Simulation summary

1. Sc4CS2 [R-3m]: r2SCAN bulk modulus B 102 GPa
2. Lu3GdS6 [P21/m]: r2SCAN bulk modulus B 80 GPa